Simulation summary

Compound; Case; Method; Remark; Result
the reaction CH3* → CH2* + H* on Mo(110) precovered with 5.3 CH3 per nm²; 1.12 nm² cell; rev-vdW-DF2; this method missed its lab check on clean surfaces' barriers; "activation energy from the adsorbed reactant 0.51 eV; ΔEa,app (covered − clean), with gas-phase reference states 0.61 eV"
dissociation of adsorbed Ru(CH2CHCHCH2) into adsorbed Ru(CH2CHCHCH) and H on Ru(10-15); -; RPBE//rev-vdW-DF2; -; activation energy from the adsorbed reactant 0.63 eV
dissociation of adsorbed CH2CHC(O)CHCHC into adsorbed CH2CHC(O)CHCC and H on Rh(211); -; rev-vdW-DF2; this method missed its lab check; activation energy from the adsorbed reactant 0.79 eV